Calculated properties

α-cristobalite SiO2(101) with 2.4 OSiMe3 and 2.4 OH per nm², C atom (in C5H10O2; bonded to 2 O and C, and to C of the surface) of reacted tBuCOOH (turned into C6H13O2 (with CH3 from the slab, on Si)), coverage 0.61 per nm²
functional: r2SCAN on r2SCAN+rVV10 geometries
remark: one of several forms of this termination; other products may be lower
C Bader charge (ground state): 1.02 e
Bader charge of C with the core hole (hole charge included): -0.02 e
screening electrons gained by the adsorbate with the core hole (Bader count, which overstates charge transfer): 0.62